Calculated properties

Compound & System & Theory & Remark & log10(k$_1$/s⁻¹), forward step, T = 200 °C & log10(k$_1$/s⁻¹), forward step, T = 300 °C & log10(k$_1$/s⁻¹), forward step, T = 400 °C \\
\hline
SiH$_2$I$_2$* → SiHI$_2$* + H* on Br-precovered, Si-terminated tetragonal WSi$_2$(112) (6.4 Br/nm²) & simulation cell of 1.24 nm² in the surface plane & harmonic transition-state theory on optB88-vdW//rev-vdW-DF2 & the same calculation in rev-vdW-DF2 missed its lab check on clean surfaces' barriers; the surface itself rearranges; the layer has a lower arrangement that the search missed; the layer rearranges into a higher form than its reference, and a lower one may exist & -5.9 & -2.7 & -0.4 \\